According to DFT (r2SCAN), Au₃Ag₂Zn₂ (001) (space group No. 12) (12.6-Å-thick slab) has a work function of 4.79 eV.
According to vdW-DF-cx, W₈Cr (110) (space group No. 139) (13.2-Å-thick slab) has a work function of 4.64 eV.
According to hybrid DFT (HSE06), the (110) surface of Ti2NbPd (space group P4/mmm) (4.5 Å film) has a work function of 4.14 eV.
At the DFT (LDA) level, CaPb (110) (space group No. 123) (12.6-Å-thick slab) shows a work function of 3.50 eV.
At the DFT (r2SCAN) level, SrRhZn (010) (space group No. 62) (9.0-Å-thick slab) shows a work function of 3.02 eV.
According to hybrid DFT (HSE06), Y₃AgZn₂ (101) (space group No. 123) (6.7-Å-thick slab) has a work function of 3.35 eV.
At the DFT (PBEsol) level, HfTa₃WC₅ (110) (space group No. 107) (4.5-Å-thick slab) shows a work function of 3.50 eV.
At the DFT (PBEsol) level, Ti₂TaMo₂ (0001) (space group No. 166) (9.2-Å-thick slab) shows a work function of 3.65 eV.
At the DFT (r2SCAN) level, VIr₃In₂ (110) (space group No. 123) (6.2-Å-thick slab) shows a work function of 4.63 eV.
At the DFT (r2SCAN) level, HfNiGe (10-10) (space group No. 186) (14.0-Å-thick slab) shows a work function of 4.94 eV.
At the DFT (PBEsol) level, UOSe (100) (space group No. 129) (3.8-Å-thick slab) (remark: doubtful) shows a work function of 4.39 eV.
At the DFT (r2SCAN) level, La₂SbSe (11-20) (space group No. 166) (11.1-Å-thick slab) shows a work function of 2.84 eV.